| Compound | Space group | Functional | Result |
|---|---|---|---|
| C10H20I8S4 | P-1, No. 2 | r2SCAN+rVV10 | mean net atomic charge of C from Bader analysis -0.08 e; mean net atomic charge of H from Bader analysis 0.07 e; mean net atomic charge of S from Bader analysis 0.07 e; mean net atomic charge of I from Bader analysis -0.11 e |
| Ba2AuIn5 intermetallic | Cmcm, No. 63 | r2SCAN | mean net atomic charge of Ba from Bader analysis 1.24 e; mean net atomic charge of Au from Bader analysis -1.12 e; mean net atomic charge of In from Bader analysis -0.27 e |
| ScSe | Cmcm | r2SCAN+rVV10 | mean net atomic charge of Sc from Bader analysis 1.53 e; mean net atomic charge of Se from Bader analysis -1.53 e |
| Zr4TiTe8 | C2/m | r2SCAN+rVV10 | mean net atomic charge of Zr from Bader analysis 1.66 e; mean net atomic charge of Ti from Bader analysis 1.30 e; mean net atomic charge of Te from Bader analysis -0.99 e |
| Th2ScNi2 intermetallic | P4/mbm, No. 127 | r2SCAN | mean net atomic charge of Th from Bader analysis 1.04 e; mean net atomic charge of Sc from Bader analysis 0.92 e; mean net atomic charge of Ni from Bader analysis -1.50 e |
| AgZnPS4 | Pna21, No. 33 | r2SCAN | mean net atomic charge of Ag from Bader analysis 0.47 e; mean net atomic charge of Zn from Bader analysis 0.97 e; mean net atomic charge of P from Bader analysis 1.48 e; mean net atomic charge of S from Bader analysis -0.73 e |
| BiInS3 | Pnma | r2SCAN+rVV10 | mean net atomic charge of Bi from Bader analysis 1.35 e; mean net atomic charge of In from Bader analysis 1.44 e; mean net atomic charge of S from Bader analysis -0.93 e |
| MgH4C4O6 | C2/c, No. 15 | r2SCAN | mean net atomic charge of Mg from Bader analysis 1.78 e; mean net atomic charge of H from Bader analysis 0.37 e; mean net atomic charge of C from Bader analysis 1.14 e; mean net atomic charge of O from Bader analysis -1.30 e |
| AgAu5Si | P4/mmm | r2SCAN | mean net atomic charge of Ag from Bader analysis 0.27 e; mean net atomic charge of Au from Bader analysis -0.26 e; mean net atomic charge of Si from Bader analysis 1.02 e |
| SrPd2Sn3 intermetallic | C2/m, No. 12 | r2SCAN | mean net atomic charge of Sr from Bader analysis 1.42 e; mean net atomic charge of Pd from Bader analysis -0.85 e; mean net atomic charge of Sn from Bader analysis 0.10 e |
| Y3Ni2Ga4 intermetallic | C2/m, No. 12 | r2SCAN | mean net atomic charge of Y from Bader analysis 1.65 e; mean net atomic charge of Ni from Bader analysis -0.96 e; mean net atomic charge of Ga from Bader analysis -0.76 e |
| La2WO4(TeO3)2 | C2/c, No. 15 | r2SCAN | mean net atomic charge of La from Bader analysis 2.27 e; mean net atomic charge of W from Bader analysis 3.05 e; mean net atomic charge of Te from Bader analysis 2.37 e; mean net atomic charge of O from Bader analysis -1.23 e |
| thallium lead zirconium telluride (Tl2PbZrTe4) | C2/c, No. 15 | r2SCAN+rVV10 | mean net atomic charge of Tl from Bader analysis 0.48 e; mean net atomic charge of Pb from Bader analysis 0.77 e; mean net atomic charge of Zr from Bader analysis 1.81 e; mean net atomic charge of Te from Bader analysis -0.88 e |
| CsYSeS | P-3m1 | r2SCAN+rVV10 | mean net atomic charge of Cs from Bader analysis 0.77 e; mean net atomic charge of Y from Bader analysis 2.01 e; mean net atomic charge of Se from Bader analysis -1.37 e; mean net atomic charge of S from Bader analysis -1.42 e |
| magnesium protactinium plutonium oxide (MgPaPuO6) | P-31c, No. 163 | r2SCAN+U | mean net atomic charge of Mg from Bader analysis 1.76 e; mean net atomic charge of Pa from Bader analysis 3.03 e; mean net atomic charge of Pu from Bader analysis 2.62 e; mean net atomic charge of O from Bader analysis -1.24 e |
| N2TeS2 | C2/m, No. 12 | r2SCAN+rVV10 | mean net atomic charge of N from Bader analysis -0.01 e; mean net atomic charge of Te from Bader analysis 1.25 e; mean net atomic charge of S from Bader analysis -0.62 e |
| CsCl-type MgTl | - | r2SCAN | mean net atomic charge of Mg from Bader analysis 1.43 e; mean net atomic charge of Tl from Bader analysis -1.43 e |
| calcium copper gallium germanide (Ca2CuGa3Ge4) | P-4m2, No. 115 | r2SCAN | mean net atomic charge of Ca from Bader analysis 1.43 e; mean net atomic charge of Cu from Bader analysis -0.21 e; mean net atomic charge of Ga from Bader analysis 0.00 e; mean net atomic charge of Ge from Bader analysis -0.67 e |
| Cr6RhIr5 intermetallic | Immm, No. 71 | r2SCAN | mean net atomic charge of Cr from Bader analysis 0.93 e; mean net atomic charge of Rh from Bader analysis -0.67 e; mean net atomic charge of Ir from Bader analysis -0.98 e |
| Ta4Zn3 intermetallic | P6/mmm, No. 191 | r2SCAN | mean net atomic charge of Ta from Bader analysis 0.41 e; mean net atomic charge of Zn from Bader analysis -0.54 e |
| Ca3Rh2In2 intermetallic | Pbcm, No. 57 | r2SCAN | mean net atomic charge of Ca from Bader analysis 1.34 e; mean net atomic charge of Rh from Bader analysis -1.47 e; mean net atomic charge of In from Bader analysis -0.53 e |
| SrAg3In4 | P4/mmm | r2SCAN | mean net atomic charge of Sr from Bader analysis 1.43 e; mean net atomic charge of Ag from Bader analysis -0.69 e; mean net atomic charge of In from Bader analysis 0.16 e |
| rubidium platinum sulfide (Rb2Pt3S4) | Fmmm, No. 69 | r2SCAN+rVV10 | mean net atomic charge of Rb from Bader analysis 0.83 e; mean net atomic charge of Pt from Bader analysis 0.14 e; mean net atomic charge of S from Bader analysis -0.52 e |
| Nb4Zn5 | I4/mmm | r2SCAN | mean net atomic charge of Nb from Bader analysis 0.45 e; mean net atomic charge of Zn from Bader analysis -0.36 e |
| Ruddlesden-Popper Sr3Fe2O6 | I4/mmm | r2SCAN+U | mean net atomic charge of Sr from Bader analysis 1.59 e; mean net atomic charge of Fe from Bader analysis 1.76 e; mean net atomic charge of O from Bader analysis -1.38 e |
| BaPdAuBi2 | P21/m | r2SCAN+rVV10 | mean net atomic charge of Ba from Bader analysis 1.31 e; mean net atomic charge of Pd from Bader analysis -0.69 e; mean net atomic charge of Au from Bader analysis -0.65 e; mean net atomic charge of Bi from Bader analysis 0.02 e |
| CrBrCl2 | C2/m, No. 12 | r2SCAN+U+rVV10 | mean net atomic charge of Cr from Bader analysis 1.60 e; mean net atomic charge of Br from Bader analysis -0.46 e; mean net atomic charge of Cl from Bader analysis -0.57 e |
| calcium palladium silver arsenide (Ca2Pd3AgAs4) | P-4m2, No. 115 | r2SCAN | mean net atomic charge of Ca from Bader analysis 1.47 e; mean net atomic charge of Pd from Bader analysis -0.44 e; mean net atomic charge of Ag from Bader analysis -0.03 e; mean net atomic charge of As from Bader analysis -0.40 e |
| C12H12AuClF6N3P | P-1, No. 2 | r2SCAN+rVV10 | mean net atomic charge of N from Bader analysis -1.16 e; mean net atomic charge of H from Bader analysis 0.11 e; mean net atomic charge of Au from Bader analysis 0.93 e; mean net atomic charge of C from Bader analysis 0.22 e; mean net atomic charge of P from Bader analysis 4.00 e; mean net atomic charge of Cl from Bader analysis -0.51 e |
| Y5TaRu6 intermetallic | Immm, No. 71 | r2SCAN | mean net atomic charge of Y from Bader analysis 1.51 e; mean net atomic charge of Ta from Bader analysis 1.13 e; mean net atomic charge of Ru from Bader analysis -1.45 e |
| scandium magnesium oxide (Sc9Mg3O2) | P-3m1, No. 164 | r2SCAN | mean net atomic charge of Sc from Bader analysis 0.34 e; mean net atomic charge of Mg from Bader analysis 0.61 e; mean net atomic charge of O from Bader analysis -1.64 e |
| Gd2Pd3PtSn2 | P3m1 | r2SCAN | mean net atomic charge of Gd from Bader analysis 1.67 e; mean net atomic charge of Pd from Bader analysis -0.85 e; mean net atomic charge of Pt from Bader analysis -1.34 e; mean net atomic charge of Sn from Bader analysis 0.28 e |